According to HSE06 ΔSCF on r2SCAN+rVV10 geometries, a C atom (in C8H21HfN2S; bonded to 3 H and C; one of 4 alike) of the adsorbed product of the step O-Hf(NEt2)3* + H2S → O-Hf(NEt2)2(SH)* + HNEt2 (earlier: Hf(NEt2)4 binds at O-H and loses NEt2 as HNEt2) on α-cristobalite SiO2(101) with 4.9 single silanols per nm² (coverage 0.61 per nm²) (remark: not checked against measurements; the product may have lower forms) has a core-level C 1s binding-energy shift (relative to C bonded to 3 H and C in gaseous Hf(NEt2)4) of -0.16 eV.
According to PBEsol ΔSCF on r2SCAN+rVV10 geometries, a C atom (in C2H5Zn; bonded to 3 H and C) of the adsorbed product of the step O-H* + ZnEt2 → O-ZnEt* + C2H6 on surface-hydroxylated m-HfO2(001) (7.6 OH_br/nm²) (coverage 0.95 per nm²) (remark: not checked against measurements; the product may have lower forms) has a core-level C 1s binding-energy shift relative to C bonded to 3 H and C in gaseous ZnEt2 of -1.06 eV.